Computed values

[vdW-DF-cx] NiB36N36 (C2/m): volumetric mass density = 2.40 g/cc, decomposition energy (negative if stable) = 75 meV atom⁻¹
[r²SCAN+rVV10] Ca₂Cs₃F₇ (P4/mmm, tetragonal): B_0 = 47 GPa
[the study of doping limits (r²SCAN, against HSE06's band edges)] PbZn31S32 (P-43m): p-type doping limit above the VBM = -0.47 eV, depth of the n-type pinning level below the bottom of the conduction band = 1.13 eV
[r²SCAN] sodium yttrium orthosilicate (Pnma, orthorhombic): E_f = -3.22 eV atom⁻¹
[r²SCAN] PaAlCd₂O₆ (P2₁/c, monoclinic), neutral vacancy on the oxygen sublattice, O-rich: ΔE_f = 4.73 eV
[r²SCAN+rVV10] Al₂Ga₂Ir₄Cs (P4/nmm, tetragonal), (001) slab: electron work function = 2.00 eV
[the filling of voids (a learned potential's choice of filling)] NiTiP₂O₈ (P2₁/m, monoclinic), element: Li: inserted Li per f.u. = 0.5
[DFT-LDA] CdPd₅ (C2/m, monoclinic): B_0 = 201 GPa
[r²SCAN] GaTl₂Cl₉ (C222₁, orthorhombic), (010) slab: depth of the valence band maximum below the vacuum level in semilocal DFT = 8.58 eV, χ (semilocal DFT) = 7.06 eV
[r²SCAN+rVV10] KNdCl4 (P4/mmm), (101) surface: surface energy = 0.21 J m-2
[r²SCAN] HfPbO₄ (P2/c, monoclinic): V/N = 13.0 Å^3/atom
[r²SCAN] iron triantimonide skutterudite: theoretical band gap = 0.00 eV [experiment: FeSb3 (skutterudite, Im-3): band gap = 0.02 eV (approximate, from transport; annealed multilayer film, electrical transport)]
[r²SCAN] TaTi₅ZrGdBa₈O₂₄ (Cm, monoclinic): volumetric mass density = 6.40 g/cc, decomposition energy (negative if stable) = 13 meV atom⁻¹, crystal binding energy relative to isolated atoms = 6.56 eV atom⁻¹
[r²SCAN+rVV10] GeNbSe (P4/nmm, tetragonal): volumetric mass density = 7.04 g/cc, decomposition energy (negative if stable) = 124 meV atom⁻¹, crystal binding energy relative to isolated atoms = 5.10 eV atom⁻¹, DOS at the Fermi level = 0.45 per eV per atom
[r²SCAN] V₂PaSi₂C (I4/mmm, tetragonal), (114) slab: surface energy = 1.33 J m-2
[r²SCAN+rVV10] Al₆In₈ZnSiP₁₆ (P4̄, tetragonal), (112) slab: surface energy = 0.99 J m-2